First-principles data

At the evGW0@r2SCAN level, Ge₃O₁₂SiZn₄ [Cm] shows a calculated smallest direct gap of 5.874 eV.
At the DD-r2SCANH level, C₄H₁₁NO₂ [P2₁/c] shows a calculated smallest direct gap of 9.184 eV.